Simulation summary

Task: estimate the PET-OMat-S (machine-learned potential) result for Fe1 Nb1 O8 V2 (C2/m) (remark: not the ground state).
Answer: isotropic shear modulus μ (Hill approximation) 91.01 GPa and E_VRH 237.4 GPa

Q: What does DFT-HSE06 give for Cd1 Mn2 Se4 Zn1 (Pm) (remark: not the ground state)?
A: The total magnetic moment per atom is 1.25 μB per atom.

Task: estimate the DFT-PBEsol result for Nb1 O6 Pb2 Zr1 (P4/mmm) (ε_[100] = +2.4%, uniaxial).
Answer: DOS within ~0.2 eV of EF 0.387 states/eV per atom, E_strained − E_unstrained 1.759 meV/atom and uniaxial stress (tension positive) 2.150 GPa

Task: estimate the DFT-r2SCAN result for LuGaO3 (P63cm).
Answer: density 8.235 g cm⁻³, average nearest-neighbor distance ⟨dNN⟩ 1.978 Å, unit-cell edge length a 5.934 Å, length of lattice vector c 11.61 Å and mean bond length between the Lu site and its 7 nearest neighbours 2.269 Å
In experiments on LuGaO3 (phase not stated), the density is 8.8 g/cm³.

Task: estimate the DFT-PBE result for Ti (Fm-3m) (remark: doubtful: it includes the strain energy of another functional's geometry).
Answer: total energy with respect to the P6/mmm structure 62.45 meV/atom

Q: What does DFT-PBEsol give for RhIrO4 (Pmn21) (+2.25% uniaxial strain along [100])?
A: The unit-cell edge length a is 3.195 Å, the unit-cell edge length b is 8.880 Å, the length of lattice vector c is 4.446 Å, the density is 9.455 g cm⁻³, the average nearest-neighbor distance ⟨dNN⟩ is 1.942 Å and the minimum first-shell coordination distance d_min of Rh is 1.933 Å.

Task: estimate the DFT-PBEsol result for Al2 O6 Pb1 Zr1 (I-42m).
Answer: atomic volume 10.3 Å3/atom

Q: What does DFT-PBE give for a 2D sheet of Sn1 Te2 Zn1 (remark: doubtful)?
A: The conduction-band effective mass is 0.33 m0.

Q: What does CHGNet 0.3.0 (machine-learned potential) give for Ca3 Hg2 (P4/mbm) (under biaxial strain of +1.5% in the (110) plane, other dimensions fixed)?
A: The E_strained − E_unstrained is 2.557 meV/atom and the mean biaxial stress (tension positive) is 0.797 GPa.

Q: What does DFT (LDA) give for Au1 Cd1 Sb1 (P4/nmm)?
A: The DOS within ~0.4 eV of EF is 0.328 states/eV per atom.

Q: What does GW (G₀W₀@PBE) give for sinoite (Si2N2O) (under 15 GPa)?
A: The calculated minimum direct energy gap is 8.151 eV.

Q: What does RPBE give for CoPd (R-3m) (-0.5% uniaxial strain along [0001])?
A: The total magnetic moment per atom is 1.07 μB per atom.
When unstrained CoPd (phase not stated) is measured, the saturation moment per atom is 1.16 μB.

Q: What does DFT-PBE give for Sc2O2S (P63/mmc) (+0.5% uniaxial strain along [1-100])?
A: The conduction-band effective mass is 0.80 m0.

Task: estimate the MACE-MPA-0 (machine-learned potential) result for Hf1 Sn1 Te4 (I-4).
Answer: second-order elastic constant C44 7.48 GPa, ν (Hill average) 0.227, vL (polycrystal) 1.823 km s⁻¹, vt (polycrystal) 1.083 km s⁻¹ and Debye temperature derived from elastic moduli 104.8 K

Task: estimate the DFT (LDA) result for Sn3PbO4 (Cm).
Answer: atomic volume 16.6 Å3/atom

Task: estimate the DFT-PBE result for ordered Ta0.5Nb0.5N (P-6) (ε_[0001] = -4.5%, uniaxial).
Answer: unit-cell edge length a 5.285 Å, length of lattice vector c 5.575 Å, density 11.15 g cm⁻³, average nearest-neighbor distance ⟨dNN⟩ 2.085 Å, minimum first-shell coordination distance d_min of Ta 2.053 Å and maximum first-shell Ta–neighbour separation r_max 2.141 Å

Task: estimate the rev-vdW-DF2 result for Bi1 Sb2 Sc1 Te6 (R3m).
Answer: atomic volume 32.5 Å3/atom

Task: estimate the DFT-PBE result for C2 Pt1 Rb2 (P-3m1) (constrained to the K2PtC2 lattice).
Answer: conduction-band effective mass 0.31 m0

Q: What does SevenNet-l3i5 (machine-learned potential) give for In2 O1 (Pn-3m)?
A: The frequency of the lowest Γ-point optical mode (negative values denote imaginary frequencies) is -102.0 1/cm.

Task: estimate the HSE06@PBE result for Ge4 S2 Se1 Te1 (Pm).
Answer: calculated electronic band gap 1.11 eV

Q: What does WC give for LiCuTi4S8 (F-43m) (-1% uniaxial strain along [111]) (remark: doubtful)?
A: The DOS within ~0.4 eV of EF is 0.484 states/eV per atom.

Q: What does DFT-PBE give for Co3 Li1 Na2 O6 (C2/m) (under biaxial strain of -3% in the (001) plane)?
A: The unit-cell edge length a is 12.74 Å, the unit-cell edge length b is 2.819 Å, the length of lattice vector c is 6.197 Å, the density is 5.048 g cm⁻³, the average nearest-neighbor distance ⟨dNN⟩ is 1.979 Å and the minimum first-shell coordination distance d_min of O is 1.911 Å.

Task: estimate the DFT-PBE result for ordered Mg0.125Zn0.875O (Pm) (remark: doubtful: it includes the strain energy of another functional's geometry).
Answer: formation enthalpy -1.56 eV atom⁻¹

Task: estimate the DFT-PBEsol result for tetragonal perovskite BaTiO3.
Answer: calculated minimum direct energy gap 2.235 eV
In the lab, it shows a smallest direct gap of 3.13 eV (tetragonal, single crystal, 298 K, from k^2 extrapolation, optical absorption edge).